crystal & symmetry & case & functional & result \\
\hline
monoclinic Tl$_2$SrSb$_4$Si$_4$O$_{20}$(010) surface & Pc, no. 7 & - & r2SCAN+rVV10 & valence band maximum below the vacuum level 7.32 eV \\
tetragonal CdBe$_4$Te$_5$ & P$\bar{4}$m2, no. 115 & - & HSE06 & calculated smallest direct gap 2.37 eV \\
YZrB4 & P6/mmm & spin-orbit: if heavy & anisotropic Eliashberg theory in r2SCAN & r2SCAN superconducting critical temperature from the anisotropic Eliashberg equations with any spin–orbit coupling (SOC) correction applied 0.0 K \\
tetragonal ordered BeTe$_{0.8}$Se$_{0.2}$ & I$\bar{4}$, no. 82 & temperature: 300 & r2SCAN+rVV10 & lattice contribution to the c-axis thermal conductivity at 300 K from Boltzmann transport theory at the r2SCAN level 40.81 W m-1 K-1 \\
PbTa2O6 & Pnma & temperature: 300 & HSE06 & largest eigenvalue of the κ$_l$ tensor at 300 K (HSE06 + BTE) 3.76 W m-1 K-1; isotropic average of κ$_l$ at 300 K in the absence of isotopic disorder (HSE06 Boltzmann transport calculation) 2.32 W m-1 K-1; τ$_{4ph}$⁻¹/τ$_{tot}$⁻¹ for heat-carrying phonons at T = 300 K (HSE06, Boltzmann equation) 11.1 %; phonon MFP at 50% of cumulative κ$_L$ at 300 K from the HSE06 Boltzmann transport equation 3.5 nm; lattice thermal conductivity along the a axis at 300 K from the Boltzmann transport equation with HSE06 1.73 W m-1 K-1; HSE06-BTE κ$_l$ ∥ b at 300 K 3.76 W m-1 K-1 \\
HfRuIr2Ga2 & P-3m1 & - & r2SCAN+rVV10 & density ρ 15.13 g/cm3; energy above the convex hull of competing phases 33 meV/atom; cohesion energy 6.48 eV/atom; Fermi-level density of states 0.20 per eV per atom \\
tetragonal HgZn$_{10}$Pb & I4$_1$/amd, no. 141 & - & r2SCAN & ΔE$_f$ 0.04 eV/atom \\
cubic LiNb$_6$Ir(221) surface & Pm$\bar{3}$, no. 200 & - & r2SCAN & E$_{surf}$ 2.40 J/m² \\